First-principles data

PET-OMat-S (machine-learned potential) gives Bi substituting for Ti (site 1 of 2) in HfTi3N4 in Cmmm (1 in 12) a substitution energy of 8.0 eV.
PBE+D3(BJ) predicts that In3Sb3SeTe8 in Cm has an a-axis lattice constant of 21.82 Å, a b-axis lattice constant of 4.261 Å, a c-axis length of 11.02 Å, a crystallographic density Dx of 6.610 g/cm3, an average nearest-neighbor distance of 2.930 Å and a cell angle beta (conventional cell) of 117.5 degrees.
DFT-LDA predicts that an isolated sheet of ordered Mo₀.₅W₀.₅Se₂ (remark: doubtful: it includes the strain energy of another functional's geometry) has a mixing energy relative to isostructural MoSe₂ and WSe₂ sheets of -1.603 meV per atom.
GGA-PBEsol gives PtPdGe₂(010) in Pmc2₁, no. 26 (18.4 Å thick film) a density of electronic states g(E) within roughly 0.2 eV on either side of the Fermi level of 0.442 states/eV per atom.
rVV10 predicts that an isolated sheet of SnCdSSe in R3m, no. 160 (number of layers: 3) has an energy of cleavage of 0.4 J/m².
GGA-PBE gives M'-yttrium orthotantalate(010) in P2/c, no. 13 (16.6 Å thick film) an E_vac − E_VBM of 7.5 eV.
GGA-PBEsol predicts that a N-for-C substitution (NC) (site 5 of 5) in Hf₂Si₃C₅ in P3m1, no. 156 (1/15 substitution) has an a-axis lattice constant of 3.242 Å, a c-axis length of 13.65 Å, an average distance from the dopant site to its 4 nearest neighbors of 1.971 Å and a volume change per atom of -0.632 %.
PBE+D3(BJ) predicts that a sheet of NbSe2 in P63/mmc (1 layer) has a density of electronic states g(E) within roughly 0.2 eV on either side of the Fermi level of 0.887 states/eV per atom.